First-principles data

Task: estimate the DFT (r2SCAN) result for Co4GeTi [P-6m2].
Answer: N(E) within ~0.2 eV of E_F 1.202 states/eV per atom, DOS spin polarization near E_F -45.31 % and largest atomic spin magnetic moment 1.475 μ_B

Q: What does optB86b-vdW give for Fe2P-type Pt2Ge [P-62m] (+1.5% uniaxial strain along [1-100])?
A: The N(E) within ~0.2 eV of E_F is 0.222 states/eV per atom.

Q: What does DFT (r2SCAN) give for GaGe2ScTe5 [P3m1]?
A: The N(E) within ~0.2 eV of E_F is 0.341 states/eV per atom.

Task: estimate the DFT-PBE result for SnMoSSe3 [P3m1].
Answer: N(E) within ~0.2 eV of E_F 0.389 states/eV per atom

Task: estimate the rev-vdW-DF2 result for Ga3LaRh [I4mm].
Answer: N(E) within ~0.2 eV of E_F 0.609 states/eV per atom

Q: What does LAK give for AlAuS2 [R3m]?
A: The N(E) within ~0.2 eV of E_F is 0.126 states/eV per atom.

Task: estimate the DFT (r2SCAN) result for B2 CoFe [Pm-3m] (at p = 5 GPa).
Answer: N(E) within ~0.2 eV of E_F 0.366 states/eV per atom, Fermi velocity averaged over the Fermi surface 6.365 10⁵ m/s, DOS spin polarization near E_F -29.45 % and largest atomic spin magnetic moment 2.997 μ_B
In the lab, CoFe (CuZn type, Pm-3m) at ambient pressure shows an ordered moment of 3 μB (for Fe, ordered state).

Q: What does WC give for CTaZr [P3m1]?
A: The N(E) within ~0.2 eV of E_F is 0.997 states/eV per atom and the Fermi velocity averaged over the Fermi surface is 2.825 10⁵ m/s.

Task: estimate the DFT-PBE result for CHf2N [P4/mmm].
Answer: N(E) within ~0.2 eV of E_F 0.220 states/eV per atom, Fermi velocity averaged over the Fermi surface 9.014 10⁵ m/s, arithmetic mean of the Voigt and Reuss shear moduli 196.0 GPa, Hill Young's modulus E_H 468.9 GPa, C11 511.1 GPa and C12 153.3 GPa

Task: estimate the r²SCAN+SOC result for CGaNb2 MAX phase [P63/mmc].
Answer: N(E) within ~0.2 eV of E_F 0.423 states/eV per atom

Q: What does LDA (VWN) give for AgAuCu2 [Pmm2] (+0.5% equibiaxial strain in (001)) (remark: doubtful)?
A: The N(E) within ~0.2 eV of E_F is 0.287 states/eV per atom.

Task: estimate the DFT (r2SCAN) result for LiSrNb2O6 [Cmmm].
Answer: N(E) within ~0.2 eV of E_F 0.183 states/eV per atom